First-principles data

When Cs2RbCl3F12 (space group C2/m) is calculated with hybrid DFT (HSE06), the density is 3.19 g/cm³ and the energy above competing phases is 21 meV/atom.
We ran DFT (r2SCAN) on tetragonal TcIr3PtBe3 (space group P4mm, tetragonal) and found that its volume is 11.8 Å³ per atom.